Calculated properties

We ran r²SCAN+rVV10 on Te-doped m-HfO2 (P21/c), 3.12 cat% Te (fully relaxed Hf31TeO64 supercell, one special quasi-random structure) (remark: not checked against measurements) and found that its ε_∞ (mean) is 4.64.
We ran GGA-PBEsol on a single Ru adatom on the Cu_0.75Au_0.25 top layer of Cu(111) (remark: not checked against measurements; the added element's arrangement is assumed) and found that its hopping barrier along the easiest diffusion direction is 0.305 eV.
We ran rev-vdW-DF2 on CCHC* → CHC* + C* on Rh(211) (remark: not checked against measurements) and found that its reaction energy for separately adsorbed reactants and products is -0.89 eV.
We ran r²SCAN on Al on C's site in C (Fd-3m) (in its lowest form at each charge) (remark: one charge would lose its carrier to a band) and found that its charge-state transition level (+1/0) referenced to the VBM is -0.22 eV, its pressure coefficient of the (+1/0) transition level relative to the valence band maximum is 0 meV/GPa and its ∂(E_CBM − ε(+1/0))/∂P is 5 meV/GPa.
We ran ωB97X-D3(BJ) on gaseous MoCl4I⁻ (triplet, anion of: tetrachloroiodomolybdenum) and found that its max. Hirshfeld spin on any one Cl atom is 0.11 and its spin population (Hirshfeld) of the iodine atom is 0.09.
When the gas-phase dissociation CCl2Br⁻ → CCl2 + Br⁻ is calculated with ωB97M-V//ωB97X-D3(BJ) (remark: not checked against measurements), the energy change on dissociation at 0 K is 0.98 eV.
When Ga_Sn in cassiterite (SnO2) (ground-state configuration in each charge state) is calculated with DD-r²SCAN (remark: the supercell may bias an open shell's anisotropy; not checked against measurements), the ∂E^f/∂ε_biax, (001) plane, tensile ε > 0, q = +1, E_F = VBM is 14 meV/% and the strain sensitivity of the charged-state formation energy at the VBM, q = +1, uniaxial tensile stress along [100], signed per unit tensile strain is 3 meV/%.
We ran ωB97M-V//ωB97X-D3(BJ) on the gas-phase dissociation GaMe2(OH)⁻ → GaMe2⁻ + OH (remark: not checked against measurements; the ion is at best metastable) and found that its energy change on dissociation at 0 K is 3.56 eV.
When the fragmentation pathway [SiCl(NCO)]⁺ → Si(NCO) + [Cl]⁺ (gas phase) is calculated with ωB97M-V//ωB97X-D3(BJ) (remark: not checked against measurements), the energy change on dissociation at 0 K is 8.15 eV.
We ran r²SCAN+rVV10 on wurtzite AlN with Mg on 16.7% of the cation sites and Ge on 16.7% of the cation sites (stress-free, one quasi-random Al32Mg8Ge8N48 cell) and found that its mean Al charge state from Bader partitioning, positive for electron loss is 2.50 e, its mean Mg charge state from Bader partitioning, positive for electron loss is 1.69 e, its mean Ge charge state from Bader partitioning, positive for electron loss is 2.06 e and its mean N charge state from Bader partitioning, positive for electron loss is -2.29 e.
We ran r²SCAN on HSE06 geometries on Al on Si's site next to interstitial Cu in α-quartz SiO2 (P3221) (charge +1, spin 1/2, about C1 symmetry, nucleus: O with 2 Si at 1.68 Å and 1 Cu at 1.92 Å, 1.92 Å from the atom with the most spin) and found that its ¹⁷O quadrupole coupling constant is 5.12 MHz and its net spin within the atom's Voronoi cell is 0.043 electrons.
When CsC8 (P6/mmm) (crystal structure from r2SCAN) is calculated with r²SCAN + SOC + Boltzmann transport with a constant mean free path (remark: not checked against measurements), the transverse orbital magnetoresistance ratio averaged over three axes for field times mean free path of 100 T nm is 0.65 %, the transverse orbital magnetoresistance ratio averaged over three axes for field times mean free path of 1000 T nm is 28 %, the orbital Δρ_∥/ρ_0 averaged over three axes at Bℓ = 100 T·nm is 0.50 % and the orbital Δρ_∥/ρ_0 averaged over three axes at Bℓ = 1000 T·nm is 14 %.
When interstitial Cr inside the layer in free-standing monolayer 2H-MoSe2 is calculated with HSE (remark: the same atoms are lower as another defect; such values missed their lab check), the charge-state transition level (+2/+1) referenced to the VBM is -0.19 eV, the charge-state transition level (+2/+1) under the CBM is 2.17 eV, the Fermi-level position of the +2/+1 charge-state transition, with the vacuum level as zero is -5.91 eV, the charge-state transition level (+1/0) referenced to the VBM is 0.74 eV, the charge-state transition level (+1/0) under the CBM is 1.24 eV and the Fermi-level position of the +1/0 charge-state transition, with the vacuum level as zero is -4.98 eV.
When H interstitial in 3:2:1 (In:Ga:Zn) amorphous In-Ga-Zn oxide (q = -1, O–H group with O–In = 2.22, 2.23 Å and H···O = 2.11 Å to the next O) is calculated with r²SCAN (remark: a learned potential made the glass; this method's wavenumbers just missed their lab check), the harmonic wavenumber of the O–H stretching mode is 3679 1/cm, the O-H bond length is 0.969 Å and the Bader charge of the hydrogen atom is 0.58 e.
We ran r²SCAN on P_Sc in L12 Al3Sc (Pm-3m) (remark: not checked against measurements) and found that its lowest principal elastic dipole moment (positive sign: defect expands the lattice) is 0.0 eV, its intermediate principal elastic dipole component (sign convention: positive = expansive) is 4.0 eV and its largest principal value of the elastic dipole tensor (positive for lattice expansion) is 4.0 eV.
We ran harmonic transition-state theory on optB88-vdW//rev-vdW-DF2 on the reaction H2* + I* → HI* + H* on Si-terminated hexagonal MoSi2(10-11) (remark: the same calculation in rev-vdW-DF2 missed its lab check on barriers; the surface itself rearranges; DFT didn't follow the whole path) and found that its log10 of the forward rate constant in s⁻¹ at 200 °C, per site at unit coverages is -2.6, its log10 of the forward rate constant in s⁻¹ at 300 °C, per site at unit coverages is -0.4 and its log10 of the forward rate constant in s⁻¹ at 400 °C, per site at unit coverages is 1.1.
When the etch step (*N)SiF3 + HCOOH(g) → *NH + SiF3(OCHO)(g) (HCOOH breaking the last Si-N back bond; once the site has reacted with 2 HF) on β-Si3N4(0001) with a NH2 coverage of 6.0 nm⁻² and a NH coverage of 6.0 nm⁻² (1.50 nm^2 surface supercell) is calculated with rev-vdW-DF2//r²SCAN+rVV10 (remark: not checked against measurements), the adsorption energy of the reactant in the initial state, negative when bound is -0.66 eV, the reaction energy at infinite separation of both reactants and products is -0.11 eV, the ΔE_rxn (separated reactants → adsorbed products, before desorption) is -0.64 eV and the E_des of the gaseous product is 0.53 eV.
We ran r²SCAN on an O atom (bonded to 2 In, 1 Ga and 1 Zn; 2.06 Å from the defect) at an O vacancy holding one H (charge -1; as H on metal; the missing O was bonded to 2 In, 1 Ga and 1 Zn; nearest metals In at 1.6 Å, In at 2.0 Å, Zn at 2.2 Å, Ga at 3.3 Å and Ga at 3.4 Å) in am-InGaZnO4 (remark: not checked against measurements; a learned potential made the glass; metals trap two of the electrons, and in HSE06 such forms are almost never as stable as charge +1; without the cell's charged background, about 0.2 eV higher per unit of positive charge; with the core hole its sign may differ) and found that its O 1s binding energy shift without final-state effects, relative to the O average in the defect-free film is -0.01 eV and its O 1s binding energy shift in the initial-state approximation, relative to the same atom without the defect is -0.04 eV.
When adsorbed SiHBr3 on Si–Ti-terminated C54-TiSi2(131) (lattice constants ordered a < b < c) is calculated with rev-vdW-DF2 (remark: this method missed its lab check; some starts fell apart, so it may be short-lived), the adsorption energy E_ads (negative = bound) is -1.23 eV and the formation energy (gas-phase references: HBr, SiH4, H2) is -3.52 eV.
When the gas-phase electron–InH3(NH3) collision process yielding the InH2(NH3)⁺ fragment ion, a neutral H atom and 2 free electrons is calculated with CCSD(T)//ωB97X-D3(BJ) (remark: not checked against measurements), the thermodynamic threshold energy at 0 K is 8.79 eV.
We ran HSE on the (Si_Ga–N_O) defect complex in β-Ga2O3 (ground-state configuration in each charge state) (remark: the pair may not be bound; not checked against measurements) and found that its relaxation volume in charge state +1 with the Fermi level at the valence band maximum is -2.6 Å³ and its relaxation volume in charge state +1 with the Fermi level at the conduction band minimum is 4.8 Å³.
When polar orthorhombic (Pca21) Hf0.5Zr0.5O2 with Ti on 6.25% of the cation sites ((111) film, in-plane biaxial strain -1%, a single quasi-random Hf15Zr15Ti2O64 configuration) is calculated with r²SCAN+rVV10, the ECN of O is 3.4 and the mean bond length at O sites is 2.120 Å.
We ran ωB97M-V/SMD//B3LYP-D4 on the reaction Si(SiH3)2(OH)-SiH3 + HF2⁻ (Si-Si cleavage, aqueous, Si cluster model) (2 added explicit waters, c(etchant) = 1 mol/L, along the associative path) (remark: this method missed its lab check; the change with temperature is unreliable) and found that its Gibbs free energy of activation ΔG‡ at 80 °C for the greatest climb from the reactants or any previously reached minimum is 82.4 kJ mol⁻¹ and its per-bond log10 TST rate (rate in s⁻¹) for 1 M etchant at T = 80 °C is 0.7.
When Al substituting for Mo in free-standing monolayer 2H-MoTe2 is calculated with r²SCAN+rVV10 (remark: such values missed their lab check), the charge-state transition level (−1/−2) referenced to the VBM is 1.29 eV, the charge-state transition level (−1/−2) under the CBM is -0.11 eV and the Fermi-level position of the -1/-2 charge-state transition, with the vacuum level as zero is -3.79 eV.